crystal; space group; system; theory; computed band gap [eV]; expt.
SrCaZr2O6; Imm2; at 5 GPa; PBE0@PBE; 6.5; -
NiAs-type manganese selenide; P6₃/mmc; +3% biaxial strain in the (0001) plane; HSE06; 2.1; unstrained MnSe (NaCl type, Fm-3m): band gap = 2.5 eV